{"compound": "MgSiO3 post-perovskite", "space_group": "Cmcm", "method": "revPBE0", "theoretical band gap [eV]": 7.7, "experiment": "MgSiO3 (enstatite, Pbca): band gap 8.8 eV (300 K, normal-incidence specular reflectance)"}